Computed values

formula	system	theory	remark	result
the reaction SiClCH3* → SiCH3* + Cl* on Ru/Si-terminated CsCl-type RuSi(110)	-	rev-vdW-DF2	this method missed its lab check; the top lies below the separated reactants or products	Ea from the adsorbed reactant 0.46 eV
a-SiO2 (4.1 F/nm²)	etch step (*O)2SiF2 + HF(g) + HF(g) → (*O)SiF3 + *OH + HF(g) (HF breaking the Si-O back bond, with a second HF as the proton's relay), 1.45 nm² slab cell, reaction at the Si with starting bonds of 1.56 and 1.58 Å to F and 1.60 and 1.61 Å to O, of which the 1.61 Å one is cleaved	RPBE//r2SCAN+rVV10	not checked against measurements; a lower adsorbed state, with the proton already passed, may exist; one patch of a glass that a learned potential made; one site of one small amorphous model; the surface is metastable, as it has a lower form	co-adsorption energy of the two reactant molecules (negative if bound) 0.11 eV
elementary step N(CH3)2* → CH3NCH2* + H* on the N-terminated (10-11) surface of ε-phase TaN	-	rev-vdW-DF2	this method missed its lab check	Ea from the adsorbed reactant 0.94 eV
gaseous HfCp(NMe2)⁻	doublet, anion of: (cyclopentadienyl)(dimethylamido)hafnium	ωB97X-D3(BJ)	-	zero-point energy correction 4.436 eV
gas-phase dissociation InCl2(dmp)⁻ → InCl2 + dmp⁻	dmp: 3-dimethylaminopropyl	ωB97M-V//ωB97X-D3(BJ)	not checked against measurements	dissociation energy D_0 4.21 eV
acid ionization of [WO(C4H4O6)(OH)2(H2O)] to [WO2(C4H4O6)(OH)]⁻ and H⁺ with loss of H2O in aqueous solution	ligand, in any protonation state: L-tartrate	PBE0-D3(BJ)/SMD//B3LYP-D4 with 12 explicit outer waters	the same calculation in ωB97M-V/SMD missed its lab check; the method's mean absolute error on like measurements is 2.2 log units	ionisation constant pKa at 25 °C -1.2
amorphous Si3N4 with surface densities of 4.3 NH2 and 4.3 NH per nm²	methoxo(methyl)bis(methylcyclopentadienyl)hafnium adsorbed on a full inhibitor layer of acetic acid (bound by AcOH + NH2* → C2H3O2* + NH3; 4.3 per nm²), 1.16 nm² surface unit cell	transition-state theory on rev-vdW-DF2//r2SCAN+rVV10	not checked against measurements; one patch of a glass that a learned potential made; the slab has a lower form; with estimated vibrations	Arrhenius activation energy of molecular desorption at 250 °C 0.63 eV; decadic logarithm of the molecular desorption rate constant in s⁻¹ at 150 °C 11.2; decadic logarithm of the molecular desorption rate constant in s⁻¹ at 250 °C 12.7
gas-phase dissociative ionization e⁻ + InMe2(OH2) → InMe2⁺ + H2O + 2 e⁻	-	CCSD(T)//ωB97X-D3(BJ)	not checked against measurements	thermodynamic threshold energy at 0 K 6.14 eV
wurtzite-type GaN with scandium substituted on 33.3% of the cation sites	zero stress, one Ga32Sc16N48 special quasirandom structure (SQS), single-domain	DFT-r2SCAN	not checked against measurements	e33 piezoelectric coefficient 1.64 C/m²; e31 piezoelectric coefficient -0.52 C/m²; e15 piezoelectric coefficient -0.24 C/m²; e31,f -1.36 C/m²
Zr_Al at the Σ5 (210)[001] STGB of CsCl-type NiAl	one solute per 0.73 nm² of boundary area	RPBE	not checked against measurements	Rice-Wang change in cleavage work per impurity atom (negative when embrittling), impurity at its minimum-energy site on either cleaved surface 0.45 eV
gaseous [InI3]2	-	PBE0-D3(BJ)	-	d_min(In-I), central atom to ligand 2.646 Å; longest In-I bond length, centre to ligand 2.856 Å; intrinsic atomic orbital charge on the central In 0.38 e; QTAIM charge on the central In 1.16 e; M–M distance, where M is the central atom 3.814 Å
bare monoclinic ZrO2(-111)	ordered monolayer of the phosphonic acid C6H7O3P (R-PO(OH)2 → RPO3H* + H*, R = phenyl, H* on a surface anion), 4.51 molecules per nm², 2 per cell	BEEF-vdW on rev-vdW-DF2 geometries	not checked against measurements	grafting energy per molecule from the vapour onto the ungrafted surface (favourable when negative) -2.08 eV
reaction 12 Al3Ti(s) + Al(CH3CH(CH2)CH3)3(g) → 12 TiC(s) + 37 Al(s) + 27/2 H2(g)	-	RPBE//rev-vdW-DF2	this method missed its lab check, putting depositions too far uphill	electronic contribution to the reaction energy 5.29 eV; reaction free energy ΔG(T = 200 °C, pi = 1 bar for each gas) -5.42 eV; reaction free energy ΔG(T = 300 °C, pi = 1 bar for each gas) -7.00 eV; reaction free energy ΔG(T = 400 °C, pi = 1 bar for each gas) -8.60 eV
cluster of 6 Pd atoms on the bare AlN(10-10) surface	lowest-energy 3D or upright configuration	r2SCAN+rVV10	-	r_min(Pd-Pd) within the cluster 2.55 Å; nearest-neighbour distance to surface N 2.13 Å; cluster net charge from Bader analysis -1.05 e; net Hirshfeld spin moment of the cluster 0.0 μB; cluster–support adhesion energy, E_adh (gas-phase cluster fixed in the adsorbed geometry as reference, positive for binding) 10.66 eV
Y/F co-substituted tetragonal Hf0.5Zr0.5O2 of space group P42/nmc, with Y on 6.25% of cation sites and F on 3.12% of anion sites	unstressed, disorder represented by a single Hf15Zr15Y2O62F2 quasirandom cell	DFT-r2SCAN	not checked against measurements; the tetragonal cell is distorted, and is tetragonal only on average; the atoms moved further after the cell was relaxed, which leaves some stress	average high-frequency dielectric constant ε∞ 4.77
reaction 3 [Al(N(CH3)2)3]2(g) + Ru(CO)5(g) → RuAl6(s) + 9 HN(CH3)2(g) + 9 CH3NCH2(g) + 5 CO(g)	-	ωB97M(2) with measured sublimation enthalpies and rev-vdW-DF2's formation energy of the solid	the same calculation in ωB97M-V missed its lab check	ΔH_rxn(298 K) 21.89 eV